Computed values

Compound; Space group; System; Functional; Result
PbCdCu2S2Se2; C2; +1.2% shear strain between [010] and [100]; LDA; electronic density of states near the Fermi level (within about 0.2 eV) 0.273 states/eV per atom
CsCl-type InRh; Pm-3m; +1.6% biaxial strain in the (110) plane; HISS; "electronic density of states near the Fermi level (within about 0.2 eV) 0.341 states/eV per atom; average Fermi velocity 6.030 10⁵ m/s; energy relative to the unstrained structure 6.050 meV per atom; average in-plane stress (σxx + σyy)/2 (tensile > 0) 3.425 GPa"
Ti2Ru3Al; P4/mmm; +2.4% biaxial strain in the (001) plane; PBEsol; "electronic density of states near the Fermi level (within about 0.2 eV) 0.469 states/eV per atom; energy relative to the unstrained structure 21.86 meV per atom; average in-plane stress (σxx + σyy)/2 (tensile > 0) 10.14 GPa"
Si3C; R3m; at 2.5 GPa; HSE06; electronic density of states near the Fermi level (within about 0.2 eV) 0.133 states/eV per atom